{"formula": "MnSb2O4", "sg": "P42/mbc", "xc": "r²SCAN+U", "net spin moment [μB per atom]": 0.00}
{"formula": "ordered In0.5Al0.5Sb", "sg": "R3m", "xc": "r2SCAN", "net spin moment [μB per atom]": 0.00}
{"formula": "Ga3Co13", "sg": "Amm2", "xc": "r2SCAN", "net spin moment [μB per atom]": 1.34}
{"formula": "AgIn3As2Te2", "sg": "P-4m2", "xc": "r²SCAN+rVV10", "net spin moment [μB per atom]": 0.00}
{"formula": "Cu4Sr3As4", "sg": "P-3m1", "xc": "r2SCAN", "net spin moment [μB per atom]": 0.00}
{"formula": "Sc3LiS4", "sg": "Cmmm", "xc": "r2SCAN", "net spin moment [μB per atom]": 0.00}
{"formula": "Fe4HoTb", "sg": "F-43m", "xc": "r2SCAN", "remark": "4f moments left out", "net spin moment [μB per atom]": 1.28}
{"formula": "indium dibromide", "sg": "Pnna", "xc": "HSE06+D3", "net spin moment [μB per atom]": 0.00}
{"formula": "erbium titanate pyrochlore", "xc": "r2SCAN", "remark": "4f moments left out", "net spin moment [μB per atom]": 0.00}
{"formula": "Ta3WTe2S6", "sg": "Imm2", "xc": "vdW-DF3-opt2", "net spin moment [μB per atom]": 0.00}
{"formula": "Ti4Al", "sg": "Imma", "xc": "r2SCAN", "net spin moment [μB per atom]": 0.00}
{"formula": "RuCaO4", "sg": "P2/c", "xc": "r2SCAN", "net spin moment [μB per atom]": 0.00}